Calculated properties

At the HSE06 level, orthorhombic triuranium octaoxide (space group No. 65) shows a largest magnitude of the magnetisation integrated over one U-centred atomic sphere of 0.87 μ_B. At the r2SCAN level, tetragonal Ba2MgIn3Ge4 (space group No. 115) shows an ε″ (interband, 3 eV) of 19 and an ε″ (interband, 5 eV) of 5.4. According to r²SCAN+rVV10, triclinic C9H9CuIN3 (space group No. 2) has a modulus of rigidity (G) of 5.7 GPa, an elastic modulus (E) of 15.1 GPa, a Poisson's ratio (μ) of 0.31, a ρ of 2.31 g/cm³, a bulk modulus under hydrostatic loading of 12.5 GPa and a universal anisotropy index A^U of 3.1. According to r²SCAN+U, EuNpO4 (space group R-3m) has an average Bader charge of Eu of 2.09 e, an average Bader charge of Np of 2.74 e and an average Bader charge of O of -1.21 e. According to r2SCAN, orthorhombic PrYbS3 (space group No. 63) has a mean Bader atomic volume of praseodymium of 19.5 Å^3, a mean Bader atomic volume of ytterbium of 14.3 Å^3 and a mean Bader atomic volume of sulfur of 28.1 Å^3. At the HSE06 level, monoclinic MgZnBr4 (space group No. 12) shows a theoretical minimum direct band gap of 4.67 eV, a theoretical band gap with SOC of 4.51 eV and a theoretical direct gap Eg,dir with spin-orbit coupling included of 4.51 eV. At the r2SCAN level, SrMgAsH (space group P4/nmm) shows a V/N of 20.6 Å3/atom. According to r2SCAN, monoclinic Y2Au3Si2 (space group No. 12) has an Au–Si nearest-neighbor distance of 2.56 Å and an Y–Si nearest-neighbor distance of 2.93 Å.